r²SCAN gives In2Y (space group P6/mmm) an electrons per atom (filled shells, Y 4d) of 2.2, a band centre from the Fermi level (filled shells, Y 4d) of -1.99 eV, an electrons per atom (filled shells, In 5s) of 1.0, a band centre from the Fermi level (filled shells, In 5s) of -6.38 eV, an electrons per atom (filled shells, In 5p) of 2.2 and a band centre from the Fermi level (filled shells, In 5p) of -3.07 eV.